According to HSE06, the (10-1) surface of DyP5 (space group P21/m) (ending in P over DyP2, from the bulk band edges) (remark: 4f levels left out) has an ionization energy of 5.25 eV.
At the r²SCAN level, WSc2Ba3O9 (01-11) (space group P-3m1) (outermost layer Sc2WO6, subsurface O, from the bulk band edges) shows an ionization energy of 5.97 eV.
According to r²SCAN, the (100) surface of CuWO4 (space group P-1) (ending in O over O, CuW, O, O and O, from the bulk band edges) has an ionization energy of 7.29 eV.
At the r2SCAN+rVV10 level, BeMgTe2 (101) (space group I-42d) (outermost layer a half layer of Te, subsurface Be, from the bulk band edges) shows an ionization energy of 6.43 eV.
According to HSE06, CoZnSr3O6 (001) (space group C2/c) (outermost layer Sr, subsurface O, from the bulk band edges) has an ionization energy of 4.98 eV.
At the r²SCAN level, Sn3Mg2O8 (11-20) (space group P63mc) (outermost layer O, subsurface a half layer of Sn2O2 and Mg2SnO4, from the bulk band edges) shows an ionization energy of 6.96 eV.
At the r2SCAN+U level, orthoferrite FeTmO3 (001) (outermost layer O, subsurface 2 O and Tm, from the bulk band edges) (remark: 4f levels left out) shows an ionization energy of 5.55 eV.
According to r²SCAN, the (001) surface of Al2Ge2O7 (space group P21/c) (ending in half a plane of O over O, from the bulk band edges) has an ionization energy of 8.96 eV.
At the r²SCAN level, AlMnSi (001) (space group I4mm) (outermost layer Si, subsurface Mn, from the bulk band edges) shows an ionization energy of 4.92 eV.
According to r2SCAN+rVV10, C5H4N2O5Pb (001) (space group P21/c) (outermost layer H (out of PbH2O), subsurface H (out of PbH2O), O (out of CO2N), H (out of CHON), CON (out of CHON), C3O, CON (out of CO2N), H, PbHO (out of PbH2O), PbHO (out of PbH2O) and H, from the bulk band edges) has an ionization energy of 5.84 eV.
At the r²SCAN level, ZnCaSi2O6 clinopyroxene (11-1) (outermost layer CaO, subsurface SiO, from the bulk band edges) shows an ionization energy of 6.26 eV.
At the r²SCAN level, Hg5O4Cl2 (130) (space group Ibam) (outermost layer Cl, subsurface HgO2, from the bulk band edges) shows an ionization energy of 6.55 eV.
At the HSE06 level, WLa2O6 (110) (space group Pmn21) (outermost layer O, subsurface 2 O, a half layer of W, La2O, 2 O, O and LaO2, from the bulk band edges) shows an ionization energy of 7.39 eV.
At the r2SCAN+rVV10 level, the (40-1) surface of Si2SeS3 (space group Cm) (ending in S over S, from the bulk band edges) shows an ionization energy of 6.33 eV.
According to r²SCAN, MnAg4Sb2S6 (001) (space group P21/c) (outermost layer S, subsurface Sb, from the bulk band edges) has an ionization energy of 5.41 eV.
At the r²SCAN level, MgCuLaSe3 (101) (space group P21/m) (outermost layer Se, subsurface Mg, from the bulk band edges) shows an ionization energy of 5.14 eV.
At the HSE06 level, the (11-1) surface of C10H8O6Zn (space group C2/c) (ending in O (out of CO) over half a plane of H, half a plane of H, H, H, C (out of CO) and C, from the bulk band edges) shows an ionization energy of 6.92 eV.
According to HSE06, monoclinic BiBaO3 (20-1) (space group C2/m) (outermost layer a half layer of Bi, subsurface 2 O, from the bulk band edges) has an ionization energy of 3.60 eV.
At the HSE06 level, the (11-1) surface of Cu2CdSnTe3S (space group Cm) (ending in Cu over Te, from the bulk band edges) shows an ionization energy of 5.65 eV.
At the r²SCAN level, MgBa2O3 (001) (space group C2/c) (outermost layer O, subsurface Ba, from the bulk band edges) shows an ionization energy of 4.68 eV.
At the HSE06 level, the (101) surface of CuAlTe2 (space group I-42d) (ending in Te over Al, from the bulk band edges) shows an ionization energy of 5.40 eV.
At the HSE06 level, MoCaF6 (0001) (space group R-3) (outermost layer 3 F, subsurface Mo, from the bulk band edges) shows an ionization energy of 7.95 eV.
According to r²SCAN, Sr4LiB3N6 (211) (space group Im-3m) (outermost layer a half layer of N, subsurface a half layer of Sr2B2, N, a half layer of N and LiSr2B, from the bulk band edges) has an ionization energy of 4.02 eV.
According to HSE06, ordered AgIn0.5Ga0.5S2 (110) (space group I-4) (outermost layer S, subsurface AgIn, from the bulk band edges) has an ionization energy of 6.43 eV.